Calculated properties

Compound	Case	Functional	Remark	Electric quadrupole coupling constant C_Q of the O-17 nucleus [MHz]
amorphous oxide of Ga and Zn in the atomic ratio 1:2	O atom (bonded to 1 Ga and 2 Zn; 2.82 Å from the defect) at an O vacancy (charge 0; the missing O was bonded to 1 Ga and 2 Zn; nearest metals Zn at 1.6 Å, Zn at 1.6 Å, Ga at 1.6 Å, Zn at 3.3 Å and Zn at 3.4 Å)	HSE06 on r²SCAN geometries	such values missed their lab check; a learned potential made the glass	4.77
amorphous oxide of In and Zn in the atomic ratio 1:1	O atom (bonded to 1 In and 3 Zn at 1.93 to 2.12 Å), defect-free, quenched sample 6	r²SCAN with semicore states	such values missed their lab check; a learned potential made the glass	-2.65
amorphous Ga-Zn oxide (Ga:Zn = 1:5)	O atom (bonded to 4 Zn; 3.86 Å from the defect) at an O vacancy (charge 0; the missing O was bonded to 4 Zn; nearest metals Zn at 1.5 Å, Zn at 1.8 Å, Zn at 1.9 Å, Zn at 2.5 Å and Zn at 3.3 Å)	HSE06 on r²SCAN geometries	such values missed their lab check; a learned potential made the glass	2.33
amorphous oxide of Ga and Zn in the atomic ratio 5:1	O atom (bonded to 3 Ga; 2.78 Å from the defect) at an O vacancy (charge +2; the missing O was bonded to 3 Ga; nearest metals Ga at 2.2 Å, Ga at 2.5 Å, Ga at 2.6 Å, Ga at 3.1 Å and Zn at 3.1 Å)	LAK on r²SCAN geometries	such values missed their lab check; a learned potential made the glass	4.08